First-principles data

Cu [Fm3̄m], step edge parallel to [11̄2] between (110) terraces, unreconstructed, one layer high, from the vicinal (13 11 -1) surface with terraces 12.4 Å wide / RPBE on rescaled PBEsol geometries (remark: the same calculation in r2SCAN+rVV10 missed its lab check) / ledge formation energy per edge repeat unit: 121 meV / step energy per unit length: 26.8 meV/Å
NiSi₂, B step edge (close-packed, triangular microfacet) on the (111) face, fluorite structure, unreconstructed, terrace ending in a whole Si-Ni-Si layer, one layer high, from the vicinal (553) surface with terraces 14.3 Å wide, second lowest-energy edge termination in PBEsol at midway chemical potentials, whose least coordinated atom is Ni with 4 neighbours, with 1 fewer Si atom per period than the crystal and its terraces would have / r2SCAN+rVV10 on rescaled PBEsol geometries (remark: this method missed its lab check) / step formation energy per period at chemical potentials midway between the elemental limits: 747 meV / step formation energy β per unit length (chemical potentials halfway between the elemental limits): 196.4 meV/Å / step energy per repeat unit under Ni-rich conditions (Δμ_Ni = 0 relative to elemental Ni): 475 meV / step energy per repeat unit under Si-rich conditions (Δμ_Si = 0 relative to elemental Si): 1018 meV
Mo [Im-3m], step along [0-11] (that of faces tilted towards (100)) on the (211) surface, unreconstructed, one layer high, from the vicinal (833) surface with terraces 9.9 Å wide / LDA on rescaled PBEsol geometries (remark: the same calculation in r2SCAN+rVV10 missed its lab check; depends on the convention for the terraces' area, here their perpendicular projection) / ledge formation energy per edge repeat unit: 475 meV / step energy per unit length: 107.9 meV/Å
NiAl [Pm3̄m], step edge parallel to [11̄0] between (110) terraces, unreconstructed, one layer high, from the vicinal (3 3 -1) surface with terraces 8.6 Å wide, second lowest-energy edge termination in PBEsol at midway chemical potentials, whose least coordinated atom is Ni with 7 neighbours, with 0.5 fewer Al atoms per period than the crystal and its terraces would have / LDA on rescaled PBEsol geometries (remark: the same calculation in r2SCAN+rVV10 missed its lab check) / step formation energy per period at chemical potentials midway between the elemental limits: 959 meV / step formation energy β per unit length (chemical potentials halfway between the elemental limits): 239.1 meV/Å / step energy per repeat unit under Ni-rich conditions (Δμ_Ni = 0 relative to elemental Ni): 604 meV / step energy per repeat unit under Al-rich conditions (Δμ_Al = 0 relative to elemental Al): 1314 meV
Al [Fm3̄m], B step edge (close-packed, triangular microfacet) on the (111) face, unreconstructed, one layer high, from the vicinal (331) surface with terraces 5.7 Å wide / RPBE on rescaled PBEsol geometries (remark: the same calculation in r2SCAN+rVV10 missed its lab check) / ledge formation energy per edge repeat unit: 210 meV / step energy per unit length: 73.2 meV/Å
CoSi₂, open [112̄] step on the (111) surface, fluorite structure, unreconstructed, terrace ending in a whole Si-Co-Si layer, one layer high, from the vicinal (153) surface with terraces 5.6 Å wide, lowest-energy edge termination in PBEsol at midway chemical potentials, whose least coordinated atom is Si with 5 neighbours, with 1 more Si atom per period than the crystal and its terraces would have / RPBE on rescaled PBEsol geometries (remark: the same calculation in r2SCAN+rVV10 missed its lab check) / step formation energy per period at chemical potentials midway between the elemental limits: 1265 meV / step formation energy β per unit length (chemical potentials halfway between the elemental limits): 191.8 meV/Å / step energy per repeat unit under Co-rich conditions (Δμ_Co = 0 relative to elemental Co): 1583 meV / step energy per repeat unit under Si-rich conditions (Δμ_Si = 0 relative to elemental Si): 947 meV
TiN [Fm3̄m], type A step edge (close-packed, square-microfaceted) on the nitrogen-terminated (111) face, unreconstructed, one layer high, from the vicinal (113) surface with terraces 4.3 Å wide, lowest-energy edge termination in PBEsol at midway chemical potentials, whose least coordinated atom is N with 3 neighbours, with 0.33 fewer N atoms per period than the crystal and its terraces would have / r2SCAN+rVV10 on rescaled PBEsol geometries (remark: this method missed its lab check; the unreconstructed terrace may be unstable against steps) / step formation energy per period at chemical potentials midway between the elemental limits: -400 meV / step formation energy β per unit length (chemical potentials halfway between the elemental limits): -133.7 meV/Å / step energy per repeat unit under Ti-rich conditions (Δμ_Ti = 0 relative to elemental Ti): -1082 meV / step energy per repeat unit under N-rich conditions (Δμ_N = 0 relative to elemental N): 281 meV
RuAl [Pm-3m], step along [1-10] on the (110) surface, unreconstructed, one layer high, from the vicinal (2 2 -1) surface with terraces 6.0 Å wide, second lowest-energy edge termination in PBEsol at midway chemical potentials, whose least coordinated atom is Ru with 7 neighbours, with 0.5 fewer Al atoms per period than the crystal and its terraces would have / RPBE on rescaled PBEsol geometries (remark: the same calculation in r2SCAN+rVV10 missed its lab check) / step formation energy per period at chemical potentials midway between the elemental limits: 1459 meV / step formation energy β per unit length (chemical potentials halfway between the elemental limits): 341.6 meV/Å / step energy per repeat unit under Ru-rich conditions (Δμ_Ru = 0 relative to elemental Ru): 1145 meV / step energy per repeat unit under Al-rich conditions (Δμ_Al = 0 relative to elemental Al): 1774 meV
WSi2, step along [001] on the (110) surface, C11b structure, unreconstructed, one layer high, from the vicinal (210) surface with terraces 6.8 Å wide / LDA on rescaled PBEsol geometries (remark: the same calculation in r2SCAN+rVV10 missed its lab check) / ledge formation energy per edge repeat unit: 1188 meV / step energy per unit length: 152.5 meV/Å
MoSi₂, step edge parallel to [11̄0] between (110) terraces, C11b structure, unreconstructed, one layer high, from the vicinal (2 2 -1) surface with terraces 15.6 Å wide, lowest-energy edge termination in PBEsol at midway chemical potentials, whose least coordinated atom is Si with 5 neighbours, with 1 more Si atom per period than the crystal and its terraces would have / RPBE on rescaled PBEsol geometries (remark: the same calculation in r2SCAN+rVV10 missed its lab check) / step formation energy per period at chemical potentials midway between the elemental limits: 183 meV / step formation energy β per unit length (chemical potentials halfway between the elemental limits): 40.1 meV/Å / step energy per repeat unit under Mo-rich conditions (Δμ_Mo = 0 relative to elemental Mo): 533 meV / step energy per repeat unit under Si-rich conditions (Δμ_Si = 0 relative to elemental Si): -166 meV
Ru [P63/mmc], step along [-12-10] on the (10-10) surface, unreconstructed, terrace ending in a close pair of planes, one layer high, from the vicinal (30-31) surface with terraces 12.7 Å wide, second lowest-energy edge termination in PBEsol, whose least coordinated atom is Ru with 6 neighbours / r2SCAN+rVV10 on rescaled PBEsol geometries (remark: this method missed its lab check; run without spin, though a magnetic state lies lower) / ledge formation energy per edge repeat unit: 745 meV / step energy per unit length: 275.7 meV/Å